DFT results

- Zr6CoIn2 (P-62m): r2SCAN electric field gradient Vzz at Co 8.77 ×10²¹ V/m², Co-site field-gradient asymmetry parameter 0.00, absolute value of the nuclear quadrupole coupling constant of cobalt 89.0 MHz, position of the highest-frequency peak in the cobalt NQR spectrum 19.1 MHz, electric field gradient Vzz at In 15.7 ×10²¹ V/m², In-site field-gradient asymmetry parameter 0.00
- Tl2Pb2USe6 (C2/m): r2SCAN+rVV10 density of states effective mass for electrons 32 m_e, effective density of states for electrons at T = 300 K 4.5e+21 cm^-3, spacing of the two lowest CBs 0.24 eV, hole effective mass 1.6 m_e, effective hole mass for density of states calculations 5.5 m_e, effective density of states in the valence band at 300 K 3.2e+20 cm^-3
- CoSnSb (F-43m): r2SCAN reflectivity at 450 nm 46 %, reflectivity at 550 nm 45 %, reflectivity at 633 nm 48 %, reflectivity at 650 nm 50 %
- CoNi5Pt2 (I4/mmm): r2SCAN Fermi-level density of states 1.03 per eV per atom
- Ag4ZrSe4 (I-42m): r2SCAN+rVV10 bulk modulus B0 49 GPa
- Ba2Sc2O5 (Pbam): HSE06 theoretical minimum direct energy gap 4.32 eV, theoretical SOC-corrected band gap 4.17 eV
- Fr4Sb2S5 (Cm): r2SCAN+rVV10 cell volume per atom 40.4 Å3/atom
- Ba4ZnTiTa2O12 (P4/mmm): r2SCAN hole effective mass mh* in the (001) plane 0.57 m_e, effective mass of holes in the c direction 16 m_e
- BaNiRh2 (R-3m): r2SCAN color coordinate L* 82, a* 0.00, CIELAB yellow-blue coordinate b* 4, C* 4
- LaCoRu (Imma): r2SCAN elastic modulus c11 174 GPa, elastic modulus c12 68.9 GPa, elastic modulus c13 103 GPa, elastic modulus c22 110 GPa, elastic modulus c23 71.5 GPa, elastic modulus c33 155 GPa
- La3Pt2In3 (P-62m): r2SCAN In 5s PDOS per atom integrated over occupied states 1.2, band center ε_5s − EF of occupied In states -5.27 eV, In 5p PDOS per atom integrated over occupied states 2.0, band center ε_5p − EF of occupied In states -1.97 eV
- FeNi5Pt6 (Cmmm): r2SCAN Fe-projected spin moment magnitude from a calculation with spin-orbit coupling 3.39 Bohr magnetons, Ni-projected spin moment magnitude from a calculation with spin-orbit coupling 0.94 Bohr magnetons, Pt-projected spin moment magnitude from a calculation with spin-orbit coupling 0.37 Bohr magnetons, total spin magnetization with SOC 9.79 μB per formula unit
- C13H23N3O3 (P1): HSE06 theoretical E_gap 6.12 eV
- MgVZn6 (P4/mmm): r2SCAN largest local spin moment inside an integration sphere 2.08 Bohr magnetons
- KLi3GeO4 (P-1): r2SCAN ΔHf -2.10 eV atom⁻¹
- C20H20Cl2MnN4O2 (P-1): r2SCAN+rVV10 largest local spin moment inside an integration sphere 4.24 Bohr magnetons
- PbCdSnCl6 (P42nm): r2SCAN+rVV10 average Bader charge of Pb 1.36 e, average Bader charge of Cd 1.25 e, average Bader charge of Sn 1.38 e, average Bader charge of Cl -0.66 e
- Zn2NiV3O8 (C2): r2SCAN+U cell volume per atom 10.5 Å3/atom
- KY3Ag2Se6 (C2/m): r2SCAN+rVV10 energy above hull (E_hull) 58 meV/atom, cohesive energy Ec 4.62 eV atom⁻¹, D_calc 5.37 g/cm^3
- CsTlSbF5 (Cmcm): r2SCAN cell volume per atom 20.5 Å3/atom
- ScGeTe3 (P21/m): r2SCAN+rVV10 bulk modulus B0 30 GPa
- C14H8AgN3O3 (P-1): r2SCAN+rVV10 minimum carbon–hydrogen bond distance d_min 1.08 Å, dNN(C–C) 1.22 Å, minimum oxygen–nitrogen bond distance d_min 1.24 Å, minimum carbon–nitrogen bond distance d_min 1.33 Å, minimum silver–nitrogen bond distance d_min 2.18 Å
- CaMn3Ga4O12 (Im-3): r2SCAN+U position of the highest-frequency peak in the oxygen NQR spectrum 1.03 MHz
- C18H14N4O6Zn (P-1): r2SCAN+rVV10 minimum zinc–nitrogen bond distance d_min 2.06 Å